At the rev-vdW-DF2 level, SiCl₃N(CH₃)₂ on Si-terminated HfSi(210) (b < c < a setting) shows a smallest bond length between N of the adsorbate and Hf of the surface of 2.60 Å, a smallest bond length between Cl of the adsorbate and Hf of the surface of 3.14 Å, a d_C–N of the adsorbed species of 1.50 Å, a d_N–Si of the adsorbed species of 1.78 Å and a maximum Si-Cl bond length within the adsorbate of 2.06 Å.